DFT results

Calculations on ordered ZnS0.25Se0.5Te0.25 (I-4) (+1.5% uniaxial deformation along [100]) with Stillinger-Weber (force field) yield an energy relative to the unstrained cell of 1.149 meV/atom and a uniaxial stress, positive in tension of 1.050 GPa. Calculations on Sn4CuAu3 (P-3m1) (under biaxial strain of +1% in the (0001) plane) with PW91 (remark: doubtful: it includes the strain energy of another functional's geometry) yield an energy relative to the unstrained cell of 1.095 meV/atom. With PET-OMAD-S+D3(BJ) (machine-learned potential), we obtain for MgZnO2 (Cm) (+0.75% biaxial strain in the (001) plane) an energy relative to the unstrained cell of 0.699 meV/atom and a mean in-plane stress, positive in tension of 1.256 GPa. With Stillinger-Weber (force field), we obtain for zinc-blende ZnS (F-43m) (-1.6% uniaxial strain along [110]) an energy relative to the unstrained cell of 1.135 meV/atom and a uniaxial stress, positive in tension of -1.256 GPa. With PET-OMat-S (machine-learned potential), we obtain for SnSi6C7 (R3m) (under biaxial strain of -2% in the (0001) plane) an energy relative to the unstrained cell of 14.02 meV/atom and a mean in-plane stress, positive in tension of -10.50 GPa. With GGA-PBEsol, we obtain for ordered Cd0.5Hg0.5S (P-4m2) (+6.75% [110]/[001] shear strain) an energy relative to the unstrained cell of 8.982 meV/atom and a shear stress of 1.704 GPa. With PET-OMat-S (machine-learned potential), we obtain for Cu2O (Pn-3m) (-1.5% uniaxial strain along [111]) an energy relative to the unstrained cell of 0.130 meV/atom and a uniaxial stress, positive in tension of -0.121 GPa. Calculations on ordered In0.75Ga0.25Sb0.25P0.75 (R3m) (biaxially strained by -1.5% in the (0001) plane, cell otherwise fixed) with LDA yield an energy relative to the unstrained cell of 5.905 meV/atom and a mean in-plane stress, positive in tension of -2.498 GPa. Calculations on ScGa4Al3N8 (Pm) (-3% uniaxial strain along [100]) with PET-OMat-S (machine-learned potential) yield an energy relative to the unstrained cell of 8.428 meV/atom and a uniaxial stress, positive in tension of -7.636 GPa. With GGA-PBE, we obtain for ordered Zn0.5Cd0.5Sn2O3 (Cm) (under biaxial strain of +1.5% in the (010) plane) an energy relative to the unstrained cell of 2.232 meV/atom and a mean in-plane stress, positive in tension of 1.404 GPa. With CHGNet 0.3.0+D3(BJ) (machine-learned potential), we obtain for cubic BaSnO3 (-0.5% uniaxial deformation along [001]) an energy relative to the unstrained cell of 0.226 meV/atom and a uniaxial stress, positive in tension of -1.061 GPa. With GGA-PBE, we obtain for a sheet of Hf3Se5Te (+1.6% uniaxial strain along a shortest lattice vector) an energy relative to the unstrained cell of 2.014 meV/atom and a uniaxial stress, positive in tension of 0.983 N/m. Calculations on In3PSb2 (Imm2) (uniaxial ε_[100] = +1.5%, ε_⊥ = 0) with revPBE yield an energy relative to the unstrained cell of 1.221 meV/atom and a uniaxial stress, positive in tension of 1.067 GPa. With PET-OMAD-S+D3(BJ) (machine-learned potential), we obtain for ordered MoS0.5Se1.5 (Imm2) (under biaxial strain of +1% in the (010) plane) an energy relative to the unstrained cell of 2.695 meV/atom and a mean in-plane stress, positive in tension of 2.361 GPa. Calculations on ZrSi3O8 (P3) (uniaxial ε_[0001] = +1.6%, ε_⊥ = 0) with rigid-ion Morse (force field) yield an energy relative to the unstrained cell of 2.683 meV/atom and a uniaxial stress, positive in tension of 2.851 GPa. With GGA-PBE, we obtain for ordered Sn0.2Si0.8C (P3m1) (under biaxial strain of +0.5% in the (11-20) plane) an energy relative to the unstrained cell of 0.825 meV/atom and a mean in-plane stress, positive in tension of 2.317 GPa. Calculations on Li8CoO6 (P6_3cm) (-1% uniaxial deformation along [0001]) with CHGNet 0.3.0 (machine-learned potential) yield an energy relative to the unstrained cell of 0.238 meV/atom and a uniaxial stress, positive in tension of -0.767 GPa. Calculations on Au4PbGeP4 (Amm2) (under biaxial strain of +2.25% in the (010) plane) with PET-OMat-S (machine-learned potential) yield an energy relative to the unstrained cell of 13.99 meV/atom and a mean in-plane stress, positive in tension of 4.512 GPa. With PET-OMat-S (machine-learned potential), we obtain for a two-dimensional structure of Cu2WS4 (under an in-plane biaxial strain of +1%) an energy relative to the unstrained cell of 1.526 meV/atom and a mean in-plane stress, positive in tension of 0.564 N/m. With GGA-PBEsol, we obtain for Nb2AsP (Pc) (+0.75% uniaxial strain along [001]) an energy relative to the unstrained cell of 0.644 meV/atom and a uniaxial stress, positive in tension of 1.668 GPa. With PET-MAD-S 1.6 (machine-learned potential), we obtain for W2ReO9 (P-3m1) (+2.4% biaxial strain in the (0001) plane, other dimensions held) an energy relative to the unstrained cell of 23.46 meV/atom and a mean in-plane stress, positive in tension of 11.06 GPa. Calculations on InGaO3 (R32) (under biaxial strain of +1.2% in the (0001) plane) with PET-OMat-S (machine-learned potential) yield an energy relative to the unstrained cell of 3.272 meV/atom and a mean in-plane stress, positive in tension of 3.754 GPa. With LDA, we obtain for Ge2As2Te5 (P-3m1) (under biaxial strain of +1.6% in the (0001) plane) an energy relative to the unstrained cell of 3.732 meV/atom and a mean in-plane stress, positive in tension of 1.522 GPa. With r²SCAN, we obtain for B3N2P (Imm2) (+1.6% uniaxial strain along [100], other dimensions held) an energy relative to the unstrained cell of 3.257 meV/atom and a uniaxial stress, positive in tension of 8.832 GPa. Calculations on TaN (I41md) (-0.5% biaxial strain in the (110) plane) with PET-OMat-S (machine-learned potential) yield an energy relative to the unstrained cell of 1.255 meV/atom and a mean in-plane stress, positive in tension of -3.541 GPa. With PET-OMat-S (machine-learned potential), we obtain for a two-dimensional structure of ordered GaTe0.5Se0.5 (uniaxially strained by +2% along a shortest lattice vector, transverse dimensions unchanged) an energy relative to the unstrained cell of 2.610 meV/atom and a uniaxial stress, positive in tension of 1.179 N/m. With MACE-MPA-0 (machine-learned potential), we obtain for Zr3N2O3 (Cmc2_1) (under biaxial strain of -1% in the (100) plane) an energy relative to the unstrained cell of 2.132 meV/atom and a mean in-plane stress, positive in tension of -2.343 GPa. Calculations on VTiCN (R3m) (+2.4% uniaxial deformation along [0001]) with PET-OMAD-S (machine-learned potential) yield an energy relative to the unstrained cell of 6.392 meV/atom and a uniaxial stress, positive in tension of 9.544 GPa. With PET-OMAD-S (machine-learned potential), we obtain for GeSiCSn (R3m) (+4.5% [1-100]/[11-20] shear strain) an energy relative to the unstrained cell of 7.095 meV/atom and a shear stress of 2.741 GPa. Calculations on ordered In0.5Ga0.5As0.5Sb0.5 (Pmm2) (biaxially strained by +3% in the (001) plane, cell otherwise fixed) with PET-MAD-S 1.6 (machine-learned potential) yield an energy relative to the unstrained cell of 17.24 meV/atom and a mean in-plane stress, positive in tension of 3.023 GPa. With GGA-PBEsol, we obtain for Ba2BiTaO6 (R-3) (+2.4% biaxial strain in the (10-10) plane) (remark: doubtful: the cells may differ in a second way, such as a distortion that only some of them made, so their differences needn't come from the stated change) an energy relative to the unstrained cell of 6.140 meV/atom and a mean in-plane stress, positive in tension of 3.822 GPa. With WC, we obtain for BaPbN2C2S2Cl2 (Pm) (-1.6% uniaxial deformation along [010]) an energy relative to the unstrained cell of 0.490 meV/atom and a uniaxial stress, positive in tension of -0.457 GPa.